Computed values

amorphous Ge18S57.4Se24.6
functional: DFT-HSE06
remark: a learned potential made the glass
calculated band gap Eg excluding band-tail states: 2.955 eV

Te0.414Ge0.31Se0.276 glass
functional: DFT-HSE06
remark: a learned potential made the glass
calculated band gap Eg excluding band-tail states: 1.506 eV

S0.54Ge0.3Si0.16 glass
functional: DFT-HSE06
remark: a learned potential made the glass
calculated band gap Eg excluding band-tail states: 2.448 eV

Se0.67Ge0.13Si0.13As0.07 glass
functional: DFT-HSE06
remark: a learned potential made the glass
calculated band gap Eg excluding band-tail states: 2.494 eV